Calculated properties

| crystal | system | method | remark | Ir 4f7/2 binding energy (referenced to the Fermi level, calibrated to one measured line) [eV] | iridium 4f7/2 core-electron binding energy shift (ΔCEBE) from the same level in the substrate [eV] |
|---|---|---|---|---|---|
| uncovered (111) face of iridium | surface Ir atom (bonded to 9 Ir, and to W of the adsorbate; 0.1 Å above the adsorbate-free surface's top heavy atom) beside intact adsorbed W(NtBu)2(NMe2)2, coverage = 0.63/nm2 | PBEsol ΔSCF on r2SCAN+rVV10 geometries | its lab check passed, but had no case like this | 60.38 | -0.43 |